Formula  Symmetry  Case  Method  Remark  Surface energy γ [J m⁻²]
orthorhombic GeS (302)  #62  -  r2SCAN+D4  -  0.25
CrF2  P42/mnm  (100) surface  r2SCAN  -  0.21
Sc4Mg4O3  F-43m  (110) surface  r2SCAN+rVV10  -  0.69
NdSmO₃ (0001)  #148  -  r2SCAN+rVV10  -  1.52
BaSiC (111)  #216  -  r2SCAN  -  0.39
VO₂F (11-2)  #9  -  r2SCAN  -  0.15
ordered Cd₀.₅Zn₀.₅GeAs₂ (102)  #82  -  r2SCAN+rVV10  -  0.79
Pd₃B₂ (11-26)  #167  -  r2SCAN  -  1.51
MgBe₄Se₅ (100)  #4  -  r2SCAN+rVV10  -  0.60
Bi2MnTiO6  R3  (10-14) surface  r2SCAN+U  -  0.79
PbGe₅O₁₂ (231)  #3  -  r2SCAN  -  1.12
K₄ZnSeS₂ (11-1)  #2  -  r2SCAN  -  0.27
Ga₈Ge (010)  #69  -  r2SCAN  -  0.41
CoNi₂Be₃ (10-13)  #164  spin-paired calculation  r2SCAN  -  3.18
Ba₃PtS₂ (112)  #139  -  r2SCAN  -  0.51
LiRu₂Si (100)  #225  -  r2SCAN  -  1.98
NOF₃ (10-14)  #160  -  r2SCAN+rVV10  -  0.08
SrAcGaTiO₆ (110)  #216  a different cut  r2SCAN  may be polar  3.54
DyAlB₄ (10-12)  #191  -  r2SCAN  -  1.90
Ta2W3Ge2Si8  C2  (13-2) surface  r2SCAN+rVV10  -  1.94
pyrite-type CdSe₂ (100)  -  -  r2SCAN+rVV10  -  0.41
YOF  C2/c  (011) surface  r2SCAN  -  0.88
Ni3Be2Si2  R3m  (01-15) surface, no spin  r2SCAN  -  1.70
Cu₂AuVSe₄ (100)  #111  -  r2SCAN  -  0.46
Hf2Zr2CuAu  Cmmm  (131) surface  r2SCAN  -  1.74
Hf₂Al₅Si (111)  #115  -  r2SCAN  -  1.70
BaMg₃Ag₂ (11-20)  #191  -  r2SCAN  -  0.70
ordered Ca₃Al₂Sb₃.₅As₀.₅ (001)  #6  -  r2SCAN  may be polar  0.64
half-Heusler LiMgSb (111)  #216  -  r2SCAN+rVV10  may be polar  0.65
ScGa₇P₈ (100)  #216  -  r2SCAN  -  1.10
Ba₆CoSc₂Ta₃O₁₈ (0001)  #164  spin-paired calculation  r2SCAN+rVV10  may be polar  2.28
Be₂SiC₂ (201)  #115  -  r2SCAN  may be polar  1.90